{"formula": "Si-terminated HfSi(210) (lattice constants b < c < a) with adsorbed CH3Cl", "xc": "detailed balance with unit sticking on RPBE//rev-vdW-DF2", "remark": "the same calculation in rev-vdW-DF2 missed its lab check on binding energies", "log10 of the desorption rate constant in s⁻¹ (200 °C)": 13.3, "log10 of the desorption rate constant in s⁻¹ (300 °C)": 13.5, "log10 of the desorption rate constant in s⁻¹ (400 °C)": 13.7}
{"formula": "quartz (silica)", "sg": "P3221, trigonal", "case": "(V_O + Sn_Si) complex, total magnetic moment 1 μB for q = -1 and 0 μB for q = -2", "xc": "HISS", "remark": "the same atoms are lower as another defect; such values missed their lab check", "emission width at 0 K (hole capture at charge -2) [eV]": 0.59}
{"formula": "SiOCl + OH⁺ product channel in the gas-phase dissociation of SiOCl(OH)⁺", "xc": "ωB97M-V//ωB97X-D3(BJ)", "remark": "not checked against measurements", "dissociation energy at 0 K [eV]": 7.74}
{"formula": "trifluoroacetylacetone (enol) adsorbed on hydroxylated monoclinic HfO2(-111), with 2.3 terminal OH and 2.3 bridging OH per nm²", "case": "molecular adsorption, coverage 0.76 nm⁻²", "xc": "r2SCAN+rVV10", "remark": "not checked against measurements; at best metastable, as a reacted form is lower in r2SCAN+rVV10", "adsorption energy (negative if bound) [eV]": -1.46}
{"formula": "O vacancy with added H near the amorphous SiO2/amorphous InGaZnO4 interface", "case": "z = 2.2 Å into amorphous InGaZnO4, with z = 0 at interface 1", "xc": "HSE06 hybrid DFT", "remark": "one site in one model; a lower structure may be missing; the passivant doesn't stay bonded at the defect; includes a wider rearrangement of the stack; its depth differs with its charge; not checked against measurements", "binding energy (positive if bound) relative to interstitial H 6.0 Å into the amorphous InGaZnO4 (Fermi level at the VBM of amorphous InGaZnO4) [eV]": 0.21, "binding energy (positive if bound) relative to interstitial H 6.0 Å into the amorphous InGaZnO4 (Fermi level at mid-gap of amorphous InGaZnO4) [eV]": 0.21}
{"formula": "the gas-phase dissociative electron attachment e⁻ + TiPhCl3 → TiCl3⁻ + Ph", "xc": "r2SCAN-D4//ωB97X-D3(BJ)", "remark": "not checked against measurements", "thermochemical threshold energy at 0 K [eV]": 0.87}
{"formula": "reaction cyclo[CH(Si)CHCHCHCH]* → (Cp)* + Si* on Co/Si-terminated CoSi(100)", "xc": "harmonic transition-state theory on optB88-vdW//rev-vdW-DF2", "remark": "the same calculation in rev-vdW-DF2 missed its lab check on barriers", "log10 of the forward rate constant in s⁻¹ (200 °C)": 10.5, "log10 of the forward rate constant in s⁻¹ (300 °C)": 11.0, "log10 of the forward rate constant in s⁻¹ (400 °C)": 11.4, "log10 of the backward rate constant in s⁻¹ (300 °C, per site at unit coverages)": 9.3}
{"formula": "the aqueous cleavage of the Si-Cl bond of SiH3-Cl by HF", "case": "3 further explicit waters, etchant at 1 mol/L, associative path", "xc": "PBE0-D3(BJ)/SMD//B3LYP-D4", "remark": "this method missed its lab check; rough, as its top isn't a saddle", "Gibbs energy barrier at 25 °C (largest rise from the reactants or any minimum reached first) [kJ/mol]": 43.5, "log10 of the Eyring rate per bond in s⁻¹ (25 °C, 1 mol/L of etchant)": 5.2}
{"formula": "Pr-doped, O-deficient tetragonal HfO2 (P42/nmc) with Pr on 12.5% of cation sites and compensating vacancies on 3.12% of O sites", "case": "fully relaxed Hf28Pr4O62 supercell, one special quasi-random structure", "xc": "r2SCAN+rVV10", "remark": "the tetragonal cell is distorted, and is tetragonal only on average; the cell is held, and may deform if free", "mean Born effective charge of Pr [e]": 4.17, "mean Born effective charge of Hf [e]": 5.22, "mean Born effective charge of O [e]": -2.63}
{"formula": "pristine Si(001)(2×1)", "case": "band of the Ge-H stretch of GeH bonded to Ge and two Si (one mode per cell) at the reacting site after the step SiH2Cl2(g) → SiHCl2* + H* (at the two atoms of one dimer (bare Ge and bare Ge)), computational cell 2.4 nm² in area", "xc": "r2SCAN+rVV10", "remark": "the product may have lower forms", "harmonic wavenumber [cm-1]": 2080, "anharmonic wavenumber (Morse estimate) [cm-1]": 1999, "harmonic wavenumber with D in place of H [cm-1]": 1480}
{"formula": "IGZO", "sg": "P2/m, monoclinic", "case": "Sb_Ga, Ga and Zn ordered in rows, charge +1, spin 1/2, about Cs symmetry, nucleus: O with 1 Ga at 1.88 Å, 1 Sb at 2.02 Å and 1 Zn at 2.03 Å, 2.02 Å from the atom with the most spin, mean of 2 alike", "xc": "DD-PBE0 on HSE06 geometries", "remark": "this charge is never the stable one", "isotropic ¹⁷O hyperfine coupling a [MHz]": -178, "axial ¹⁷O hyperfine coupling b (A∥ = a + 2b) [MHz]": -22.3, "quadrupole coupling eQVzz/h of ¹⁷O [MHz]": 5.36, "net spin on the atom (in its Voronoi cell) [electrons]": 0.149}
{"formula": "magnesium oxide", "case": "Au_Mg, q = -1, without phonon-carrier scattering", "xc": "PBEsol (partly with r2SCAN force constants) + T-matrix and Boltzmann transport", "remark": "the same calculation in r2SCAN missed its lab check on dopants that give free carriers; the defect's scattering is probably a little low; may not be converged in the phonon mesh", "threshold defect concentration (lowering the lattice thermal conductivity at 300 K by 10%) [cm⁻³]": 1.9e+19, "threshold defect concentration (lowering the lattice thermal conductivity at 300 K by 50%) [cm⁻³]": 2.4e+20}
{"formula": "amorphous Ta2O5 surface with an OH density of 4.7 nm⁻²", "case": "reaction C5H13O2Si* + H2 → C5H14O2Si + H* at a full inhibitor layer of trimethoxy(propyl)silane (bound by Si(nPr)(OMe)3 + H* → SiC5H13O2* + CH4O; 1.6 per nm²), 1.27 nm² of surface per supercell", "xc": "HSE06-D3(BJ)//r2SCAN+rVV10", "remark": "r2SCAN+rVV10 missed its lab check on layers' densities and losses; one patch of a glass that a learned potential made; the slab has a lower form", "activation barrier (from the adsorbed state) [eV]": 2.38, "transition-state energy (relative to the separated reactants) [eV]": 2.27, "reaction energy (from the separated reactants to the adsorbed products) [eV]": 1.27, "reaction energy (from the separated reactants to the separated products) [eV]": 2.64, "desorption energy of the gaseous product [eV]": 1.37}
{"formula": "C2H6(ads) on surface-fluorinated wurtzite-structure ZnO(10-10) with 11.9 F per 100 Å²", "case": "molecular adsorption, coverage 0.75 nm⁻²", "xc": "r2SCAN+rVV10", "remark": "not checked against measurements; the surface is metastable, as it has a lower form", "adsorption energy (negative if bound) [eV]": -0.30}
{"formula": "non-crystalline In–Ga–Zn oxide with [In]:[Ga]:[Zn] = 3:1:1", "case": "In atom (bonded to 6 O; 2.60 Å from the defect) at interstitial H (charge +1; as a hydroxyl; nearest metals In at 2.6 Å, In at 2.6 Å, In at 3.0 Å, Ga at 3.2 Å and In at 3.8 Å)", "xc": "r2SCAN meta-GGA", "remark": "such values missed their lab check, which had only other elements; a learned potential made the glass", "quadrupole coupling C_Q of ¹¹⁵In [MHz]": 265, "field-gradient asymmetry η": 0.84}
{"formula": "vacancy-compensated Sr-doped Pca2₁ Hf0.5Zr0.5O2, Sr on 3.12% of cation sites and vacancies on 1.56% of O sites", "case": "single-domain (111) epitaxial film at +3% in-plane biaxial strain, single Zr16Hf15SrO63 SQS, 1 ∥ long axis, 3 ∥ polarization defined relative to the fluorite phase", "xc": "DFT (PBEsol)", "remark": "not checked against measurements", "elastic constant C44 [GPa]": 64, "elastic constant C55 [GPa]": 36, "elastic constant C66 [GPa]": 74}
{"formula": "two-atom system of uncharged Zr and La in free space", "case": "lowest state found, impact parameter b = 0, vs. E_cm", "xc": "scalar-relativistic MP2", "remark": "not checked against measurements", "distance of closest approach (at 30 eV) [Å]": 1.517, "distance of closest approach (at 100 eV) [Å]": 1.239, "distance of closest approach (at 300 eV) [Å]": 0.970, "distance of closest approach (at 1000 eV) [Å]": 0.708, "distance of closest approach (at 3000 eV) [Å]": 0.508}
{"formula": "vacancy-compensated Mg-doped Hf0.5Zr0.5O2 (monoclinic, P21/c) with 3.12% Mg on cation sites and 1.56% vacancies on O sites", "case": "epitaxially strained to the (111) plane of the polar phase at +1% biaxial strain, in its own lowest-energy orientation, single Zr16Hf15MgO63 SQS", "xc": "DFT (PBEsol)", "remark": "not checked against measurements", "calculated band gap (counting any defect levels) [eV]": 3.72}
{"formula": "bare Ru(0001) surface", "case": "Mo atom (in Cl4Mo; bonded to 4 Cl, and to Ru of the surface) of the adsorbed product of the step MoCl5 → MoCl4* + Cl*, adsorbate coverage of 0.99 per nm²", "xc": "r2SCAN+rVV10", "remark": "the product may have lower forms", "shortest bond length Mo-Cl [Å]": 2.43, "longest bond length Mo-Cl [Å]": 2.47, "bond length Mo-Ru (to the surface) [Å]": 2.18, "height above the adsorbate-free surface's top heavy atom [Å]": 2.2}
{"formula": "wurtzite-phase AlN in which 2.08% vacancies on the cation sublattice are compensated by 2.08% vacancies on the nitrogen sublattice", "case": "σ = 0, Al47N47 supercell", "xc": "r2SCAN+rVV10", "remark": "this method missed its lab check", "electromechanical coupling kt² [%]": 7.5}
{"formula": "gas-phase dissociation PMe2(OSiMe3) → PMe2 + OSiMe3", "xc": "B2GP-PLYP-D3(BJ)//ωB97X-D3(BJ)", "remark": "not checked against measurements", "bond dissociation energy at 0 K [eV]": 4.32}
{"formula": "gallium nitride", "case": "Ga_N, minimum-energy configuration at every charge state", "xc": "HSE06 hybrid DFT", "remark": "not checked against measurements", "change in formation energy at a hydrostatic volume change of -1.5% (charge -1, Fermi level at the valence band top) [meV]": 376, "change in formation energy at a hydrostatic volume change of +1.5% (charge -1, Fermi level at the valence band top) [meV]": -371, "change in formation energy at -2% biaxial strain in the (001) plane (charge -1, Fermi level at the valence band top) [meV]": 553, "change in formation energy at +2% biaxial strain in the (001) plane (charge -1, Fermi level at the valence band top) [meV]": -825, "change in formation energy at +1% strain under uniaxial stress along [100] in the most favourable orientation (charge -1, Fermi level at the valence band top) [meV]": -186}
{"formula": "aqueous-phase [Co(C2H5O7P2)(H2O)4]−", "case": "octahedral, quartet, ligand bound by 2 phosphoryl O, protonated at alcohol O and phosphoryl O; ligand, in any protonation state: 1-hydroxyethane-1,1-diphosphonate", "xc": "ωB97M-V/SMD//B3LYP-D4 with 12 explicit outer waters", "total intrinsic atomic orbital charge on the outer waters [e]": -0.20}
{"formula": "CH3NH2 adsorbed on the Al/Rh-terminated RhAl(110) surface", "xc": "rev-vdW-DF2", "remark": "this method missed its lab check on binding energies", "harmonic free energy of adsorption at 10 Pa (200 °C) [eV]": 0.17, "harmonic free energy of adsorption at 10 Pa (300 °C) [eV]": 0.42, "harmonic free energy of adsorption at 10 Pa (400 °C) [eV]": 0.66}